| Compound | Space group | System | Functional | Volume per atom [Å3/atom] |
|---|---|---|---|---|
| trigonal NaLiCuF$_6$ | P$\bar{3}$1c | - | SevenNet-0 (machine-learned potential) | 12.3 |
| MgZnHg2SeTe3 | Pmm2 | - | DFT (r2SCAN) | 31.5 |
| tetragonal ordered Ba$_{0.5}$Sr$_{0.5}$WO$_4$ | I$\bar{4}$ | - | PET-MAD-S 1.6 (machine-learned potential) | 15.7 |
| orthorhombic ordered Zr$_{0.75}$Ti$_{0.25}$Se | Fdd2 | -1.6% biaxial strain in the (100) plane | DFT (PBEsol) | 18.4 |
| trigonal Cd$_5$ZnS$_4$Te$_2$ | P3m1 | - | DFT-LDA | 25.6 |
| CaSiF6 | R-3, No. 148 | - | DFT (r2SCAN) | 13.2 |
| tetragonal CaTaNbRu$_3$ | I4/mmm | - | DFT (PBEsol) | 16.8 |
| orthorhombic WNi | Pmma | - | DFT (PBEsol) | 12.9 |